When the band of the bend of OH bonded to Si (the higher in wavenumber of 2 such; one mode per cell) at the reacting site after the step O-Hf(C5H5)(OH)2* + H2O → O-Hf(OH)3* + CpH (earlier: HfCp(NMe2)3 binds at O-H and loses NMe2 as HNMe2, then H2O replaces the grafted group's NMe2 with OH, releasing HNMe2 (twice)) on low-cristobalite SiO2(101) (single-silanol coverage: 4.9 nm⁻²) (1.6 nm² supercell) is calculated with r²SCAN+rVV10 (remark: such values missed their lab check in r2SCAN+rVV10; the product may have lower forms), the vibrational frequency in the harmonic approximation is 1119 cm⁻¹ and the harmonic freq. (deuterated, H → D) is 826 cm⁻¹.